Calculated properties

Ba2WO3F4 (space group Cc, No. 9), Se substitutional on O (site 3 of 3), 1-in-12 replacement by HSE06 → lattice parameter a 11.97 Å, lattice parameter b 9.424 Å, cell parameter along the c axis 7.458 Å, ⟨dNN⟩ (dopant site, 2-fold coordination) 2.486 Å, relative change in volume per atom 5.761 %